First-principles data

We ran r2SCAN ΔSCF on r2SCAN+rVV10 geometries on a surface Co atom (bonded to 9 Co, and to Cl of the adsorbate; 0.1 Å above the adsorbate-free surface's top heavy atom; one of 7 alike) beside the adsorbed product of the step MoCl4* → MoCl3* + Cl* (earlier: MoCl5 dissociates at its bond to Cl) on adsorbate-free Co (0001) facet (areal coverage of 1.19 per square nanometer) (remark: its lab check passed, but had no case like this; the product may have lower forms; about the mean of a spin-split line) and found that its Co 2p3/2 core-level shift with respect to the substrate line is -0.17 eV, its initial-state component of the Co 2p3/2 binding energy shift with respect to the substrate line is -0.18 eV and its final-state contribution to the Co 2p3/2 core-level shift relative to the substrate peak is 0.01 eV. When a surface Co atom (bonded to 7 Si, and to C of the adsorbate; 0.7 Å below the adsorbate-free surface's top heavy atom) beside intact adsorbed CO2 on pristine CoSi2(111) terminated by a complete Si–Co–Si triple layer (areal coverage of 0.91 per square nanometer) is calculated with PBEsol ΔSCF on r2SCAN+rVV10 geometries (remark: its lab check passed, but had no case like this), the Co 2p3/2 core-level shift with respect to the substrate line is 0.32 eV.